Calculations on orthorhombic NdPdGa (No. 62) with r2SCAN yield a width of the hyperbolic frequency range of 0.00 eV and an interband ε2 averaged over 800–2500 nm of 49.
With r2SCAN, we obtain for monoclinic Zn6Ga5Al (No. 12) a width of the hyperbolic frequency range of 0.00 eV and an interband ε2 averaged over 800–2500 nm of 35.
With r2SCAN, we obtain for monoclinic Ta4Nb3Mo4 (No. 12) a width of the hyperbolic frequency range of 0.00 eV and an interband ε2 averaged over 800–2500 nm of 41.
With r2SCAN, we obtain for hexagonal Ag6InBi (No. 187) a width of the hyperbolic frequency range of 0.00 eV and an interband ε2 averaged over 800–2500 nm of 54.
Calculations on tetragonal BaMg6Si2 (No. 123) with r2SCAN yield a width of the hyperbolic frequency range of 0.00 eV and an interband ε2 averaged over 800–2500 nm of 30.
With r2SCAN, we obtain for orthorhombic YAu7Ga5 (No. 44) a width of the hyperbolic frequency range of 0.00 eV and an interband ε2 averaged over 800–2500 nm of 77.
Calculations on rhombohedral Mg3TiTa3N8 (No. 166) with r2SCAN yield a width of the hyperbolic frequency range of 0.00 eV and an interband ε2 averaged over 800–2500 nm of 1.4.
Calculations on hexagonal Sc3Ir2Sn3 (No. 189) with r2SCAN yield a width of the hyperbolic frequency range of 0.00 eV and an interband ε2 averaged over 800–2500 nm of 52.
Calculations on orthorhombic HfZrPt (No. 69) with r2SCAN yield a width of the hyperbolic frequency range of 0.00 eV and an interband ε2 averaged over 800–2500 nm of 49.
With r2SCAN, we obtain for tetragonal Ca5In4Ge (No. 123) a width of the hyperbolic frequency range of 0.00 eV and an interband ε2 averaged over 800–2500 nm of 21.
With r2SCAN, we obtain for orthorhombic CaRhSi2 (No. 62) a width of the hyperbolic frequency range of 0.00 eV and an interband ε2 averaged over 800–2500 nm of 30.
Calculations on Pd5In2Sb (I4/mmm) with r2SCAN yield a width of the hyperbolic frequency range of 0.00 eV and an interband ε2 averaged over 800–2500 nm of 33.
With r2SCAN, we obtain for hexagonal In5Ga5Sn (No. 187) a width of the hyperbolic frequency range of 0.00 eV and an interband ε2 averaged over 800–2500 nm of 105.
Calculations on tetragonal Sc4Mg3Pt (No. 123) with r2SCAN yield a width of the hyperbolic frequency range of 0.00 eV and an interband ε2 averaged over 800–2500 nm of 29.
With r2SCAN, we obtain for monoclinic Cu2PdSe3 (No. 12) a width of the hyperbolic frequency range of 0.00 eV and an interband ε2 averaged over 800–2500 nm of 30.
Calculations on tetragonal Pt7InAs2 (No. 139) with r2SCAN yield a width of the hyperbolic frequency range of 0.00 eV and an interband ε2 averaged over 800–2500 nm of 40.